Simulation summary

formula  case  functional  remark  result
hexagonal lanthanum(III) oxide  antimony at the lanthanum position, charge -1, spin 1/2, about Cs symmetry, nucleus: La with 7 O at 2.33 to 2.79 Å, 3.93 Å from the atom with the most spin  r2SCAN on HSE06 geometries  this charge is never the stable one; the isotropic part lacks core polarization  A_iso(¹³⁹La) 10.2 MHz; b(¹³⁹La) (A∥ = a_iso + 2b) 1.81 MHz
the aqueous oxidation of the Ge-Si bond of GeH2-Si on an edge of a ten-atom cage cut from silicon and capped with H, as on a (100) face, with Si elsewhere (a cluster model of SiGe) by H2O2  3 further explicit waters, etchant at 1 mol/L, an alternative to the lowest path found, one-step oxidation  LC-ωPBE-D3(BJ)/SMD//B3LYP-D4  this method missed its lab check; ωB97M-V's barriers for Ge and SiGe are far above those from measured etch rates  Gibbs free energy barrier at 25 °C (largest rise from the reactants or any preceding minimum) 175.7 kJ mol⁻¹